{"compound": "Pb₃As₄", "space_group": "P4̄3m", "method": "r2SCAN", "density [g/cm³]": 7.186, "mean distance to the nearest neighbour [Å]": 2.745, "lattice constant a [Å]": 5.971, "mean distance from the Pb site to its 4 nearest neighbours [Å]": 2.745}
{"compound": "2H delafossite AlAgO₂", "system": "+1.5% equibiaxial strain in (112̄0)", "method": "r2SCAN+D3(BJ)", "lowest optical phonon at the zone centre (negative if imaginary) [cm⁻¹]": 53.25, "mean electronic relative permittivity": 5.358, "long-wavelength refractive index (mean over directions)": 2.315}
{"compound": "PbFe₂O₄", "space_group": "Fd3̄m", "method": "v2-sregTM", "remark": "not the ground state", "density of states within about 0.4 eV of the Fermi level [states/eV per atom]": 0.540, "spin polarisation near the Fermi level [%]": -41.16, "largest spin moment on one atom [μB]": 3.944}
{"compound": "GaBa₃O", "space_group": "Pm3̄m", "method": "LDA", "density of states within about 0.2 eV of the Fermi level [states/eV per atom]": 0.932, "shear modulus (Hill average) [GPa]": 19.36, "Young's modulus (Hill average) [GPa]": 50.18, "elastic constant C11 [GPa]": 72.71, "elastic constant C12 [GPa]": 25.09, "elastic constant C44 [GPa]": 16.86}
{"compound": "Cr₅W₃", "space_group": "P4/mmm", "method": "mBEEF", "density of states within about 0.2 eV of the Fermi level [states/eV per atom]": 0.564}
{"compound": "half-Heusler LiInGe", "space_group": "F-43m", "method": "PBEsol", "volume [Å³ per atom]": 20.7}
{"compound": "VNbCN", "space_group": "I41md", "method": "SevenNet-l3i5 (machine-learned potential)", "shear modulus (Hill average) [GPa]": 111.0, "Young's modulus (Hill average) [GPa]": 294.1, "elastic constant C11 [GPa]": 631.8, "elastic constant C12 [GPa]": 151.6, "elastic constant C13 [GPa]": 146.5, "elastic constant C33 [GPa]": 408.0}
{"compound": "Hg2AsI2", "space_group": "P-1", "system": "at 6 GPa", "method": "r2SCAN+D3(BJ)-ATM+SOC", "calculated smallest direct gap [eV]": 1.455}